Computed values

ZnTe, +1% [111] uniaxial strain | DFT-PBEsol (remark: doubtful) | mean transverse strain ε_trans: -0.190 %